Simulation summary

CHGNet 0.3.0 (machine-learned potential) run on Cu₂MgSiSe₄ (space group No. 31), uniaxial strain ∥ [010]: -1% finished: strain energy = 0.187 meV/atom, σ (uniaxial, tension positive) = -0.271 GPa
GGA-PBEsol run on Al₆In₂Sb₅As₃ (space group No. 156), -1.5% biaxial strain parallel to (0001), zero out-of-plane strain finished: strain energy = 5.484 meV/atom, mean biaxial stress (tension positive) = -2.133 GPa
r2SCAN+rVV10 run on PtSn₂Se₆ (space group No. 12), +1% biaxial strain parallel to (001) finished: strain energy = 1.039 meV/atom, mean biaxial stress (tension positive) = 0.695 GPa
PET-OMat-S (machine-learned potential) run on AlMo₂N (space group No. 194), +2% biaxial strain parallel to (112̄0) finished: strain energy = 9.645 meV/atom, mean biaxial stress (tension positive) = 6.093 GPa
PET-MAD-S 1.6 (machine-learned potential) run on Ag₃Cu₃La₂Sr (space group No. 189), uniaxial strain ∥ [112̄0]: +0.8% finished: strain energy = 0.150 meV/atom, σ (uniaxial, tension positive) = 0.309 GPa
PET-OMat-S+D3(BJ) (machine-learned potential) run on ordered MoS₀.₅Se₁.₅ (space group No. 156), +3% biaxial strain parallel to (0001), zero out-of-plane strain finished: strain energy = 23.89 meV/atom, mean biaxial stress (tension positive) = 6.328 GPa
HSE run on Al₂Ag₃Sr (space group No. 191), uniaxial strain ∥ [0001]: +3% (remark: doubtful) finished: strain energy = 7.845 meV/atom
PET-OMat-S (machine-learned potential) run on CsMnBr3 (space group P63/mmc), +2% biaxial strain in the (0001) plane, other dimensions held (remark: not the ground state) finished: strain energy = 2.104 meV/atom, mean biaxial stress (tension positive) = 0.453 GPa
vdW-DF3-opt1 run on Hf2Ge (space group I4/mcm), +3% uniaxial strain along [110], other dimensions held (remark: doubtful) finished: strain energy = 11.51 meV/atom
MEAM (force field) run on AlNi₂Ti (space group No. 225), -0.8% biaxial strain parallel to (001) finished: strain energy = 0.503 meV/atom, mean biaxial stress (tension positive) = -0.960 GPa
MACE-MPA-0 (machine-learned potential) run on Al₅Co₄Ru (space group No. 65), -2.4% biaxial strain parallel to (001) finished: strain energy = 14.43 meV/atom, mean biaxial stress (tension positive) = -8.012 GPa
CHGNet 0.3.0 (machine-learned potential) run on A15 AuTa₃, uniaxial strain ∥ [110]: +2.4% finished: strain energy = 3.213 meV/atom, σ (uniaxial, tension positive) = 2.388 GPa
r²SCAN run on monoclinic aluminum orthoniobate, uniaxial strain ∥ [010]: +0.8% finished: strain energy = 0.610 meV/atom, σ (uniaxial, tension positive) = 2.295 GPa
r²SCAN run on CoTa₂ (space group No. 140), +1.6% [001] uniaxial strain, lateral dimensions fixed finished: strain energy = 4.885 meV/atom, σ (uniaxial, tension positive) = 6.152 GPa
CHGNet 0.3.0 (machine-learned potential) run on MgHg2ZnTe4 (space group P-4m2), -0.5% uniaxial strain along [001] finished: strain energy = 0.015 meV/atom, σ (uniaxial, tension positive) = -0.031 GPa
PET-MAD-S 1.6 (machine-learned potential) run on Al₃Cu₂CoTaScLi (space group No. 6), -1.6% biaxial strain parallel to (001) finished: strain energy = 4.253 meV/atom, mean biaxial stress (tension positive) = -2.889 GPa